With r2SCAN+rVV10, we obtain for the etch step (*O)3SiF + HF(g) + NH3(g) → (*O)2SiF2 + *OH + NH3(g) (HF breaking the Si-O back bond, with NH3 as the proton's relay) on amorphous SiO2 surface with 1.4 free OH/nm² (fourfold-coordinated Si, initially 1.58 Å from F and 1.63/1.63/1.65 Å from its O neighbors, 1.65 Å bond dissociates, 1.45 nm² simulation cell) (remark: not checked against measurements; one patch of a glass that a learned potential made; one site of one small amorphous model; the surface is metastable, as it has a lower form) an E(slab with both reactants co-adsorbed) − E(slab) − ΣE(isolated molecules) of -1.32 eV, a reaction energy ΔEr (free reactants → free products) of -2.12 eV, an overall reaction energy at the best site identified (reactants and products both separated) of -2.17 eV, a reaction energy before product desorption (relative to isolated reactants) of -2.72 eV and a desorption energy E_des of the volatile product of 0.60 eV.